{"formula": "a 5-atom Re cluster on bare MgO(100)", "case": "lowest form found, unreacted with the surface", "xc": "DFT-PBEsol", "remark": "the same calculation in r2SCAN+rVV10 missed its lab check", "binding energy per atom against isolated adatoms (positive if bound) [eV]": 3.88, "energy to detach one atom as an isolated adatom [eV]": 5.06, "energy per atom relative to the bulk metal [eV]": 3.67, "binding energy per atom against free atoms (positive if bound) [eV]": 5.12, "energy to split into adsorbed clusters of 3 and 2 atoms [eV]": 6.39}
{"formula": "4-atom Nb cluster on the Ag(111) surface", "case": "lowest-energy structure found, unreacted with the surface", "xc": "r2SCAN+rVV10", "remark": "this method missed its lab check", "binding energy per atom against isolated adatoms (positive if bound) [eV]": 2.12, "energy to detach one atom as an isolated adatom [eV]": 3.04, "energy per atom relative to the bulk metal [eV]": 2.08, "binding energy per atom against free atoms (positive if bound) [eV]": 4.68, "energy to split into adsorbed clusters of 2 and 2 atoms [eV]": 2.75}
{"formula": "a 3-atom Ru cluster on bare GaAs(110)", "case": "lowest form found, including any reaction with the surface", "xc": "r2SCAN+rVV10", "remark": "this method missed its lab check; an atom lies within the surface; it reacts with the surface, and a lower structure may well be missing", "binding energy per atom against isolated adatoms (positive if bound) [eV]": 0.99}
{"formula": "Fe6 adsorbed on clean wurtzite ZnO(10-10)", "case": "lowest-energy structure found, unreacted with the surface", "xc": "r2SCAN+rVV10", "remark": "this method missed its lab check; a larger cell may hold a lower, longer shape; rests on an intact structure that is metastable against reacting with the surface", "binding energy per atom against isolated adatoms (positive if bound) [eV]": 0.74, "energy to detach one atom as an isolated adatom [eV]": 0.94, "energy per atom relative to the bulk metal [eV]": 1.52, "binding energy per atom against free atoms (positive if bound) [eV]": 3.37, "energy to split into adsorbed clusters of 4 and 2 atoms [eV]": 1.53, "energy to split into adsorbed clusters of 3 and 3 atoms [eV]": 1.97}
{"formula": "3-atom In cluster on the Ir(111) surface", "case": "lowest-energy structure found, unreacted with the surface", "xc": "RPBE", "remark": "the same calculation in r2SCAN+rVV10 missed its lab check", "binding energy per atom against isolated adatoms (positive if bound) [eV]": 0.00, "energy to detach one atom as an isolated adatom [eV]": 0.01, "binding energy per atom against free atoms (positive if bound) [eV]": 2.81}
{"formula": "a 2-atom Mn cluster on Ru(0001), with a quarter layer of O in hcp hollows (2×2)", "case": "lowest form found, unreacted with the surface", "xc": "RPBE", "remark": "the same calculation in r2SCAN+rVV10 missed its lab check; rests on an intact structure that is metastable against reacting with the surface", "binding energy per atom against isolated adatoms (positive if bound) [eV]": 0.19, "energy to detach one atom as an isolated adatom [eV]": 0.38, "binding energy per atom against free atoms (positive if bound) [eV]": 2.72}
{"formula": "6-atom Au nanocluster on the (101) face of α-cristobalite SiO2 carrying 2.4 Me3SiO groups/nm² and 2.4 OH groups/nm²", "case": "lowest-energy structure found, unreacted with the surface", "xc": "HSE06+D3(BJ)//r2SCAN+rVV10", "remark": "the same calculation in r2SCAN+rVV10 missed its lab check; may include a change of the surface itself; an atom lies within the surface; includes the cost of raising sunken adatoms to the surface", "binding energy per atom against isolated adatoms (positive if bound) [eV]": 1.65}
{"formula": "cluster of 4 tin atoms on an octahedrally coordinated (1T) HfS2 monolayer", "case": "lowest-energy structure found, unreacted with the surface", "xc": "HSE06+D3(BJ)//r2SCAN+rVV10", "remark": "the same calculation in r2SCAN+rVV10 missed its lab check; the program warned about an electronic state", "binding energy per atom against isolated adatoms (positive if bound) [eV]": 0.81, "binding energy per atom against free atoms (positive if bound) [eV]": 2.73, "energy to split into adsorbed clusters of 2 and 2 atoms [eV]": 2.19}
{"formula": "Ta_6 cluster supported on a MoSe2 monolayer", "case": "lowest-energy structure found, unreacted with the surface", "xc": "rev-vdW-DF2", "remark": "the same calculation in r2SCAN+rVV10 missed its lab check; rests on an intact structure that is metastable against reacting with the surface", "binding energy per atom against isolated adatoms (positive if bound) [eV]": 3.34, "energy per atom relative to the bulk metal [eV]": 2.58, "binding energy per atom against free atoms (positive if bound) [eV]": 5.68, "energy to split into adsorbed clusters of 4 and 2 atoms [eV]": 6.37, "energy to split into adsorbed clusters of 3 and 3 atoms [eV]": 5.74}
{"formula": "cluster of 2 Fe atoms on a 1L h-BN sheet", "case": "lowest-energy structure found, unreacted with the surface", "xc": "DFT-PBEsol", "remark": "the same calculation in r2SCAN+rVV10 missed its lab check", "binding energy per atom against isolated adatoms (positive if bound) [eV]": 1.32, "energy to detach one atom as an isolated adatom [eV]": 2.63, "energy per atom relative to the bulk metal [eV]": 3.77, "binding energy per atom against free atoms (positive if bound) [eV]": 1.88}
{"formula": "a 2-atom Nb cluster on TiN(111), with a full layer of NH in the places of the next N", "case": "lowest form found, unreacted with the surface", "xc": "DFT-PBEsol", "remark": "the same calculation in r2SCAN+rVV10 missed its lab check; rests on an intact structure that is metastable against reacting with the surface; an idealized termination", "binding energy per atom against isolated adatoms (positive if bound) [eV]": 0.15, "energy to detach one atom as an isolated adatom [eV]": 0.30, "energy per atom relative to the bulk metal [eV]": 1.80}
{"formula": "a 3-atom Al cluster on bare Si(100), with buckled dimers (p(2×2))", "case": "lowest form found, unreacted with the surface", "xc": "rev-vdW-DF2", "remark": "the same calculation in r2SCAN+rVV10 missed its lab check", "binding energy per atom against isolated adatoms (positive if bound) [eV]": 0.48, "energy to detach one atom as an isolated adatom [eV]": 0.51}
{"formula": "3-atom Mo cluster on the bare IrO2(110) surface", "case": "lowest-energy structure found, unreacted with the surface", "xc": "RPBE", "remark": "the same calculation in r2SCAN+rVV10 missed its lab check; may include a change of the surface itself; rests on an intact structure that is metastable against reacting with the surface; the thin slab distorts", "binding energy per atom against isolated adatoms (positive if bound) [eV]": 0.42, "energy to detach one atom as an isolated adatom [eV]": 0.32, "energy per atom relative to the bulk metal [eV]": 0.91, "binding energy per atom against free atoms (positive if bound) [eV]": 4.74}
{"formula": "2-atom Co nanocluster on Mo(110) with O occupying threefold hollows in a (2×1) superstructure at 50% of a monolayer", "case": "lowest energy found, reactions with the surface allowed", "xc": "RPBE", "remark": "the same calculation in r2SCAN+rVV10 missed its lab check; it reacts with the surface, and a lower structure may well be missing", "binding energy per atom against isolated adatoms (positive if bound) [eV]": 0.11, "energy per atom relative to the bulk metal [eV]": 1.41, "binding energy per atom against free atoms (positive if bound) [eV]": 2.95}
{"formula": "a 5-atom W cluster on bare GaN(10-10)", "case": "lowest form found, unreacted with the surface", "xc": "rev-vdW-DF2", "remark": "the same calculation in r2SCAN+rVV10 missed its lab check; the intact adatom is only metastable; a larger cell may hold a lower, longer shape; rests on an intact structure that is metastable against reacting with the surface", "binding energy per atom against isolated adatoms (positive if bound) [eV]": 1.30, "energy to detach one atom as an isolated adatom [eV]": 2.12}
{"formula": "a 6-atom Al cluster on β-Si3N4(10-10) with 4.5 NH2 and 4.5 NH per nm²", "case": "lowest form found, unreacted with the surface", "xc": "HSE06+D3(BJ)//r2SCAN+rVV10", "remark": "the same calculation in r2SCAN+rVV10 missed its lab check; may include a change of the surface itself", "binding energy per atom against isolated adatoms (positive if bound) [eV]": 1.19}
{"formula": "adsorbed Fe cluster of size n = 6 on an isolated MoS2 monolayer with a 1/16 fraction of S vacancies in its top S plane", "case": "lowest-energy structure found, unreacted with the surface", "xc": "HSE06+D3(BJ)//r2SCAN+rVV10", "remark": "the same calculation in r2SCAN+rVV10 missed its lab check; each separated part has a vacancy of its own; the program warned about an electronic state", "binding energy per atom against isolated adatoms (positive if bound) [eV]": -1.03}
{"formula": "4-atom nickel cluster supported on clean CoSi2(111) with Si-Co-Si trilayer termination", "case": "lowest-energy structure found, unreacted with the surface", "xc": "r2SCAN+rVV10", "remark": "this method missed its lab check; the flat form isn't level", "binding energy per atom against isolated adatoms (positive if bound) [eV]": -0.47, "energy to detach one atom as an isolated adatom [eV]": -0.09, "energy per atom relative to the bulk metal [eV]": -0.43, "binding energy per atom against free atoms (positive if bound) [eV]": 5.28, "energy to split into adsorbed clusters of 2 and 2 atoms [eV]": 1.69}
{"formula": "Bi_6 cluster supported on a WS2 monolayer", "case": "lowest-energy structure found, unreacted with the surface", "xc": "r2SCAN+rVV10", "remark": "this method missed its lab check", "binding energy per atom against isolated adatoms (positive if bound) [eV]": 1.81, "energy to detach one atom as an isolated adatom [eV]": 2.22, "binding energy per atom against free atoms (positive if bound) [eV]": 2.09, "energy to split into adsorbed clusters of 4 and 2 atoms [eV]": 1.40, "energy to split into adsorbed clusters of 3 and 3 atoms [eV]": 2.41}